DFT results

Crystal; System; Functional; Remark; Result
amorphous In-Ga-Zn oxide (In:Ga:Zn = 10:1:1); "O atom (neighbours In at 2.13 Å (which has 4 O), In at 2.21 Å (5 O), In at 2.38 Å (6 O), In at 2.40 Å (5 O); 2.5 Å from the defect) at an O vacancy (charge +2; the missing O was bonded to 4 In; nearest metals In at 2.3 Å, In at 2.5 Å, In at 2.5 Å, In at 3.1 Å and In at 3.6 Å), 1 eV broadening, energy scale calibrated to ZnO's measured peak"; r²SCAN with half a core hole; "such values missed their lab check; a learned potential made the glass"; "O K-edge absorption onset at a cross section of 0.25 Mb 530.82 eV; centre of gravity of the oxygen K-edge X-ray absorption spectrum over 528–548 eV 537.62 eV; photon energy of the 1st of 3 absorption maxima at the oxygen K edge 532.2 eV; position of the 2nd of 3 oxygen K-edge absorption peaks 535.4 eV; E_peak (O K-edge absorption, peak 3 of 3) 538.3 eV"
low-density amorphous structure of InGaZnO₄ at 5.53 grams per cubic centimetre; O atom (neighbours Ga at 1.90 Å (which has 4 O), Ga at 1.94 Å (5 O), Zn at 2.12 Å (5 O), In at 2.17 Å (6 O)), undefected host, quenched structure no. 5, broadening width 1 eV, energies corrected to reproduce the experimental peak in ZnO; r²SCAN with half a core hole; "such values missed their lab check; a learned potential made the glass"; "O K-edge absorption onset at a cross section of 0.25 Mb 532.61 eV; centre of gravity of the oxygen K-edge X-ray absorption spectrum over 528–548 eV 539.27 eV; photon energy of the 1st of 3 absorption maxima at the oxygen K edge 534.9 eV; position of the 2nd of 3 oxygen K-edge absorption peaks 541.6 eV; E_peak (O K-edge absorption, peak 3 of 3) 544.1 eV"
amorphous mixed oxide of indium, gallium and zinc in the atomic proportions 2:3:1; "O atom (of a hydroxyl; neighbours Ga at 1.91 Å (which has 4 O), In at 2.25 Å (5 O), Zn at 2.45 Å (5 O); H at 0.982 Å; 0.98 Å from the defect) at interstitial H (charge +1; as a hydroxyl; nearest metals Ga at 2.5 Å, In at 2.7 Å, In at 2.9 Å, Zn at 3.1 Å and Ga at 3.1 Å), 1 eV broadening, energies calibrated against the measured ZnO peak"; r²SCAN with a full core hole; "such values missed their lab check; a learned potential made the glass"; "O K-edge absorption onset at a cross section of 0.25 Mb 533.58 eV; centre of gravity of the oxygen K-edge X-ray absorption spectrum over 528–548 eV 539.34 eV; O K-edge absorption peak energy (single peak) 538.2 eV"
amorphous InGaO_x (In/Ga = 2/1); O atom (neighbours Ga at 1.82 Å (which has 4 O), In at 2.04 Å (5 O), In at 2.19 Å (6 O)), undefected host, quenched structure no. 4, broadening width 1 eV, energies corrected to reproduce the experimental peak in ZnO; r²SCAN with half a core hole; "such values missed their lab check; a learned potential made the glass"; "O K-edge absorption onset at a cross section of 0.25 Mb 531.82 eV; centre of gravity of the oxygen K-edge X-ray absorption spectrum over 528–548 eV 538.85 eV; photon energy of the 1st of 4 absorption maxima at the oxygen K edge 533.9 eV; position of the 2nd of 4 oxygen K-edge absorption peaks 537.6 eV; E_peak (O K-edge absorption, peak 3 of 4) 540.6 eV; O K-edge XANES peak energy (peak 4 of 4) 544.4 eV"
amorphous mixed oxide of indium, gallium and zinc in the atomic proportions 2:2:1; O atom (neighbours Ga at 1.84 Å (which has 4 O), Zn at 1.92 Å (4 O), In at 2.20 Å (6 O)), undefected host, quenched structure no. 7, broadening width 1 eV, energies corrected to reproduce the experimental peak in ZnO; r²SCAN with half a core hole; "such values missed their lab check; a learned potential made the glass"; "O K-edge absorption onset at a cross section of 0.25 Mb 531.85 eV; centre of gravity of the oxygen K-edge X-ray absorption spectrum over 528–548 eV 539.14 eV; photon energy of the 1st of 4 absorption maxima at the oxygen K edge 533.8 eV; position of the 2nd of 4 oxygen K-edge absorption peaks 536.9 eV; E_peak (O K-edge absorption, peak 3 of 4) 538.9 eV; O K-edge XANES peak energy (peak 4 of 4) 547.0 eV"
amorphous In-Zn oxide (In:Zn = 1:5); "O atom (neighbours Zn at 1.97 Å (which has 4 O), Zn at 1.98 Å (4 O), Zn at 1.99 Å (4 O), In at 2.10 Å (5 O); 3.58 Å from the defect) at an O vacancy (charge +2; the missing O was bonded to 1 In and 2 Zn; nearest metals In at 2.1 Å, Zn at 2.3 Å, Zn at 2.4 Å, Zn at 3.1 Å and Zn at 3.1 Å), 1 eV broadening, energy scale calibrated to ZnO's measured peak"; r²SCAN with a full core hole; "such values missed their lab check; a learned potential made the glass"; "O K-edge absorption onset at a cross section of 0.25 Mb 531.94 eV; centre of gravity of the oxygen K-edge X-ray absorption spectrum over 528–548 eV 538.68 eV; photon energy of the 1st of 2 absorption maxima at the oxygen K edge 534.1 eV; position of the 2nd of 2 oxygen K-edge absorption peaks 537.8 eV"
amorphous InGaO_x (In/Ga = 1/5); "O atom (neighbours Ga at 1.86 Å (which has 4 O), Ga at 1.91 Å (5 O), In at 2.14 Å (6 O); 3.73 Å from the defect) at an O vacancy (charge +2; the missing O was bonded to 1 In and 2 Ga; nearest metals Ga at 2.5 Å, In at 2.7 Å, In at 3.4 Å, Ga at 3.6 Å and Ga at 3.7 Å), 1 eV broadening, energies calibrated against the measured ZnO peak"; r²SCAN with half a core hole; "such values missed their lab check; a learned potential made the glass; includes a lasting rearrangement of the glass"; "O K-edge absorption onset at a cross section of 0.25 Mb 532.28 eV; centre of gravity of the oxygen K-edge X-ray absorption spectrum over 528–548 eV 539.14 eV; photon energy of the 1st of 3 absorption maxima at the oxygen K edge 533.9 eV; position of the 2nd of 3 oxygen K-edge absorption peaks 536.8 eV; E_peak (O K-edge absorption, peak 3 of 3) 539.3 eV"
amorphous In-Ga-Zn oxide (In:Ga:Zn = 2:1:3); O atom (neighbours Zn at 1.90 Å (which has 4 O), Zn at 1.92 Å (4 O), Zn at 1.99 Å (4 O), In at 2.19 Å (5 O)), defect-free, quenched sample 7, 1 eV broadening, energy scale calibrated to ZnO's measured peak; r²SCAN with half a core hole; "such values missed their lab check; a learned potential made the glass"; "O K-edge absorption onset at a cross section of 0.25 Mb 532.44 eV; centre of gravity of the oxygen K-edge X-ray absorption spectrum over 528–548 eV 539.02 eV; O K-edge absorption peak energy (single peak) 535.2 eV"
amorphous GaZnO_x (Ga/Zn = 1/2); O atom (neighbours Ga at 1.79 Å (which has 4 O), Zn at 1.87 Å (4 O), Zn at 1.93 Å (4 O)), undefected host, quenched structure no. 2, broadening width 1 eV, energies corrected to reproduce the experimental peak in ZnO; r²SCAN with a full core hole; "such values missed their lab check; a learned potential made the glass"; "O K-edge absorption onset at a cross section of 0.25 Mb 532.33 eV; centre of gravity of the oxygen K-edge X-ray absorption spectrum over 528–548 eV 538.67 eV; photon energy of the 1st of 2 absorption maxima at the oxygen K edge 535.4 eV; position of the 2nd of 2 oxygen K-edge absorption peaks 544.2 eV"
amorphous In-Ga-Zn oxide (In:Ga:Zn = 1:3:2); "O atom (of a hydroxyl; neighbours Ga at 1.91 Å (which has 4 O), Zn at 2.02 Å (4 O), In at 2.53 Å (5 O); H at 0.975 Å; 0.98 Å from the defect) at interstitial H (charge +1; as a hydroxyl; nearest metals Ga at 2.4 Å, Zn at 2.5 Å, Ga at 2.9 Å, In at 3.0 Å and In at 3.0 Å), 1 eV broadening, energy scale calibrated to ZnO's measured peak"; LAK with a full core hole on r²SCAN geometries; "such values missed their lab check; a learned potential made the glass"; "O K-edge absorption onset at a cross section of 0.25 Mb 534.20 eV; centre of gravity of the oxygen K-edge X-ray absorption spectrum over 528–548 eV 539.19 eV; O K-edge absorption peak energy (single peak) 536.9 eV"
amorphous mixed oxide of indium, gallium and zinc in the atomic proportions 1:1:4; "O atom (neighbours Zn at 1.94 Å (which has 4 O), Zn at 1.98 Å (4 O), Zn at 2.01 Å (4 O), Zn at 2.17 Å (5 O); 2.06 Å from the defect) at an O vacancy (charge +2; the missing O was bonded to 4 Zn; nearest metals Zn at 1.9 Å, Zn at 2.0 Å, Zn at 2.2 Å, Zn at 2.5 Å and Zn at 3.4 Å), 1 eV broadening, energies calibrated against the measured ZnO peak"; LAK with a full core hole on r²SCAN geometries; "such values missed their lab check; a learned potential made the glass; includes a lasting rearrangement of the glass"; "O K-edge absorption onset at a cross section of 0.25 Mb 531.44 eV; centre of gravity of the oxygen K-edge X-ray absorption spectrum over 528–548 eV 538.60 eV; photon energy of the 1st of 2 absorption maxima at the oxygen K edge 535.2 eV; position of the 2nd of 2 oxygen K-edge absorption peaks 543.7 eV"
amorphous mixed oxide of indium, gallium and zinc in the atomic proportions 1:2:1; O atom (neighbours Ga at 1.85 Å (which has 4 O), Ga at 1.90 Å (5 O), Ga at 2.05 Å (5 O)), undefected host, quenched structure no. 8, broadening width 1 eV, energies corrected to reproduce the experimental peak in ZnO; LAK with a full core hole on r²SCAN geometries; "such values missed their lab check; a learned potential made the glass"; "O K-edge absorption onset at a cross section of 0.25 Mb 532.26 eV; centre of gravity of the oxygen K-edge X-ray absorption spectrum over 528–548 eV 538.65 eV; photon energy of the 1st of 3 absorption maxima at the oxygen K edge 535.1 eV; position of the 2nd of 3 oxygen K-edge absorption peaks 538.9 eV; E_peak (O K-edge absorption, peak 3 of 3) 542.7 eV"
amorphous GaZnO_x (Ga/Zn = 2/1); O atom (neighbours Ga at 1.83 Å (which has 4 O), Ga at 1.89 Å (4 O), Ga at 1.91 Å (5 O)), undefected host, quenched structure no. 7, broadening width 1 eV, energies corrected to reproduce the experimental peak in ZnO; r²SCAN with half a core hole; "such values missed their lab check; a learned potential made the glass"; "O K-edge absorption onset at a cross section of 0.25 Mb 533.34 eV; centre of gravity of the oxygen K-edge X-ray absorption spectrum over 528–548 eV 539.33 eV; photon energy of the 1st of 2 absorption maxima at the oxygen K edge 535.9 eV; position of the 2nd of 2 oxygen K-edge absorption peaks 540.3 eV"
amorphous In-Ga-Zn oxide (In:Ga:Zn = 1:4:1); "O atom (of a hydroxyl; neighbours Ga at 1.97 Å (which has 4 O), Ga at 1.97 Å (5 O); H at 0.983 Å; 0.98 Å from the defect) at interstitial H (charge +1; as a hydroxyl; nearest metals Ga at 2.4 Å, Ga at 2.4 Å, Ga at 2.7 Å, In at 3.1 Å and Ga at 3.1 Å), 1 eV broadening, energy scale calibrated to ZnO's measured peak"; r²SCAN with a full core hole; "such values missed their lab check; a learned potential made the glass"; "O K-edge absorption onset at a cross section of 0.25 Mb 533.96 eV; centre of gravity of the oxygen K-edge X-ray absorption spectrum over 528–548 eV 539.59 eV; photon energy of the 1st of 2 absorption maxima at the oxygen K edge 538.4 eV; position of the 2nd of 2 oxygen K-edge absorption peaks 546.8 eV"
amorphous InGaO_x (In/Ga = 1/1); "O atom (of a hydroxyl; neighbours Ga at 1.89 Å (which has 4 O), In at 2.16 Å (5 O), In at 2.61 Å (6 O); H at 1.040 Å; 1.04 Å from the defect) at interstitial H (charge +1; as a hydroxyl; nearest metals Ga at 2.4 Å, Ga at 2.7 Å, In at 2.8 Å, In at 2.8 Å and In at 2.8 Å), 1 eV broadening, energies calibrated against the measured ZnO peak"; LAK with a full core hole on r²SCAN geometries; "such values missed their lab check; a learned potential made the glass"; "O K-edge absorption onset at a cross section of 0.25 Mb 533.40 eV; centre of gravity of the oxygen K-edge X-ray absorption spectrum over 528–548 eV 539.75 eV; photon energy of the 1st of 2 absorption maxima at the oxygen K edge 534.6 eV; position of the 2nd of 2 oxygen K-edge absorption peaks 540.5 eV"
amorphous mixed oxide of indium, gallium and zinc in the atomic proportions 3:1:1; "O atom (neighbours In at 2.04 Å (which has 4 O), In at 2.12 Å (5 O), In at 2.15 Å (5 O); 2.58 Å from the defect) at an O vacancy (charge +2; the missing O was bonded to 3 In; nearest metals In at 2.4 Å, In at 2.5 Å, In at 3.0 Å, Zn at 3.1 Å and In at 3.2 Å), 1 eV broadening, energies calibrated against the measured ZnO peak"; r²SCAN with half a core hole; "such values missed their lab check; a learned potential made the glass"; "O K-edge absorption onset at a cross section of 0.25 Mb 531.17 eV; centre of gravity of the oxygen K-edge X-ray absorption spectrum over 528–548 eV 538.29 eV; photon energy of the 1st of 2 absorption maxima at the oxygen K edge 532.7 eV; position of the 2nd of 2 oxygen K-edge absorption peaks 536.7 eV"